Calculated properties

| crystal | symmetry | case | functional | remark | Seebeck coefficient at 600 K (doping 1e+18 per cm³) [μV/K] | Seebeck coefficient at 600 K (doping 1e+19 per cm³) [μV/K] | Seebeck coefficient at 600 K (doping 1e+20 per cm³) [μV/K] | Seebeck coefficient at 600 K (doping 1e+21 per cm³) [μV/K] |
|---|---|---|---|---|---|---|---|---|
| monoclinic Ca₂N₂F | C2/c, monoclinic | hole-type charge carriers | r²SCAN + spin-orbit coupling | The undoped crystal's own electrons and holes change the coefficient by 10 μV/K or more up to 10²¹ per cm³ at 300 K, up to 10²¹ at 600 K and up to 10²¹ at 900 K, and the second set's often at heavier doping and lower temperature too. Those values, of which some even have their sign reversed, hang on the overlap, and on giving electrons and holes the same relaxation time. r2SCAN can close a real gap. HSE06 gives these bands no gap | -2 | -2 | -2 | -8 |
| Ba4Zr3S10 | I4/mmm | holes | r²SCAN + spin-orbit coupling | The undoped crystal's own electrons and holes change the coefficient by 10 μV/K or more up to 10¹⁸ per cm³ at 600 K and up to 10¹⁹ at 900 K, and the second set's often at heavier doping and lower temperature too. Those values, of which some even have their sign reversed, hang on the gap, and on giving electrons and holes the same relaxation time. r2SCAN usually makes a gap too narrow. HSE06 gives these bands a gap of 1.18 eV | 628 | 538 | 342 | 147 |
| monoclinic ThZr₂F₁₂ | C2/m, monoclinic | hole-type charge carriers | r²SCAN + spin-orbit coupling | The holes are so heavy that they may hop rather than move in bands, which the calculation assumes | 846 | 647 | 448 | 246 |
| monoclinic In₂Se₃ | Cc, monoclinic | hole-type charge carriers | HSE06 + spin-orbit coupling | - | 605 | 409 | 226 | 91 |
| YIrSi3 | I4mm | electrons | r²SCAN + spin-orbit coupling | The undoped crystal's own electrons and holes change the coefficient by 10 μV/K or more up to 10²¹ per cm³ at 300 K, up to 10²¹ at 600 K and up to 10²¹ at 900 K, and the second set's often at heavier doping and lower temperature too. Those values, of which some even have their sign reversed, hang on the overlap, and on giving electrons and holes the same relaxation time. HSE06 gives these bands no gap | 3 | 3 | 3 | 2 |
| triclinic CsBi₂Br₇ | P1̄, triclinic | electron carriers | HSE06 + spin-orbit coupling | - | -709 | -510 | -310 | -93 |
| monoclinic Au₂SeS | Cm, monoclinic | hole-type charge carriers | HSE06 + spin-orbit coupling | - | 458 | 399 | 215 | 76 |
| rhombohedral SbSiSe₃ | R3̄, rhombohedral | electron carriers | HSE06 + spin-orbit coupling | - | -405 | -223 | -135 | -86 |
| tungstenite (WS₂) | P6₃/mmc, hexagonal | electron carriers | HSE06 + spin-orbit coupling | - | -709 | -511 | -314 | -131 |
| tetragonal Na₃PS₄ | P4̄2₁c, tetragonal | hole-type charge carriers | HSE06 + spin-orbit coupling | - | 702 | 504 | 310 | 137 |
| hexagonal K₃Si(NO₃)F₆ | P6₃/mmc, hexagonal | electron carriers | r²SCAN + spin-orbit coupling | The electrons are so heavy that they may hop rather than move in bands, which the calculation assumes | -747 | -549 | -350 | -149 |
| monoclinic LiGa(NH₂)₄ | P2₁, monoclinic | hole-type charge carriers | r²SCAN + spin-orbit coupling | - | 715 | 517 | 320 | 136 |